Simulation summary

| compound | space group | system | theory | remark | result |
|---|---|---|---|---|---|
| ScTi4In5 | P4/mmm | (101) surface, 11.9 Å film | r2SCAN | doubtful | average DOS within approximately ±0.2 eV of the Fermi level 0.527 states/eV per atom; spin polarisation near the Fermi level -3.55 %; largest on-site spin moment 1.454 μB |
| NbSeI3 | C2/c, No. 15 | Sb_Se, 1/8 substitution | r²SCAN+D3(BJ) | - | a-axis lattice constant 7.183 Å; unit-cell parameter b 14.12 Å; c-axis lattice parameter 13.75 Å; average distance from the dopant site to its 3 nearest neighbors 2.783 Å; lattice volume change on a per-atom basis 1.252 % |
| Y4Sc2O9 | C2/m, No. 12 | - | HSE06 | - | calculated maximum gap around the Fermi energy 5.594 eV; calculated energy of the lowest unoccupied state relative to the highest occupied state 5.594 eV |
| (100) LaSc2Al2 surface | P4/mbm, No. 127 | 17.0 Å thin film | PBEsol | - | calculated energy gap 0.00 eV |
| ordered InP0.5As0.25Sb0.25 | P-4m2, No. 115 | Te_Sb, 1/4 substitution | HSE06 | - | calculated maximum gap around the Fermi energy 0.408 eV; calculated energy of the lowest unoccupied state relative to the highest occupied state 0.000 eV |
| Cu2ZnSiS3Se | Cm, No. 8 | - | HSE06 | - | enthalpy of formation -0.66 eV atom⁻¹ |
| (010) CuGe2As3 surface | Cc, No. 9 | 11.9 Å thin film | HSE06 | doubtful: the gap is so narrow that the bands may be crossed or inverted | calculated Eg (direct) 0.556 eV |
| TiV5Sb2 | P-4m2 | - | r²SCAN+SOC | - | average DOS within approximately ±0.4 eV of the Fermi level 0.999 states/eV per atom |